Simulation summary

PET-OMat-S (machine-learned potential) run on Cd2Zn2S3Se [No. 156] finished: lowest zone-center optical phonon frequency (negative if imaginary) = 36.02 cm⁻¹
PBE+D3(BJ) run on AuI [P42/ncm], +4.5% biaxial strain in the (001) plane finished: lowest zone-center optical phonon frequency (negative if imaginary) = 20.79 cm⁻¹, direction-averaged optical dielectric constant = 6.716, orientationally averaged refractive index in the long-wavelength limit = 2.591